Calculated properties

| formula | symmetry | system | theory | remark | result |
|---|---|---|---|---|---|
| Be2Ga5P5Se2 | Pmn2_1 | - | a search for surface states (r²SCAN) | may differ on a face or cut of like energy | calculated band gap narrowing due to unoccupied surface states 0.04 eV; calculated extent of occupied surface states into the band gap 0.00 eV; calculated part of the energy gap Eg taken up by surface states 0.04 eV |
| BeCN2 | I-4m2 | - | DFT (r2SCAN) | - | formation energy -0.5 eV atom⁻¹ |
| NaGdOs3Si3 (sodium gadolinium osmium silicide) | P4/nmm | - | BEEF-vdW | - | ρ_calc 9.62 g/cm^3; energy relative to competing phases 46 meV/atom; D(EF) 0.33 per eV per atom |
| CsMoReO7 | Cc | - | r²SCAN+U+rVV10 | - | ρ_calc 5.52 g/cm^3; energy relative to competing phases 45 meV/atom |
| PbO | Pmc21 | - | G0W0@r²SCAN (with r²SCAN's spin-orbit coupling added) | - | smallest direct bandgap in single-shot GW (G₀W₀) with spin–orbit effects 2.95 eV; calculated G0W0+SOC direct–fundamental gap difference 0.23 eV |
| KBa14GdSc16O40 | Pm | - | DFT (r2SCAN) | - | rigidity modulus 53 GPa; modulus of elasticity 135 GPa |
| FePtP6 (iron platinum phosphide) | C2/m | He_i | BEEF-vdW | in a cell of 16 atoms | interstitial helium binding energy -0.13 eV; lattice volume expansion due to a single helium interstitial 1.0 Å^3 |
| Ti5O6 (titanium oxide) | Cm | - | r²SCAN+U | - | incompressibility 152 GPa |
| NaTaPd6 intermetallic | P4/mmm | He_i | DFT (r2SCAN) | - | Δμ_tot of the cell upon incorporation of a single He atom 0.00 μ_B |
| LuWO5 (lutetium tungsten oxide) | C2/c | element: O | r²SCAN+U | - | formation energy of a surface O vacancy 4.15 eV |
| As2OSr4 | I4/mmm | - | DFT (r2SCAN) | - | incompressibility 51 GPa |
| HgLu2S2Se2 | R-3m | - | r²SCAN+rVV10 | - | formation energy -1.5 eV atom⁻¹ |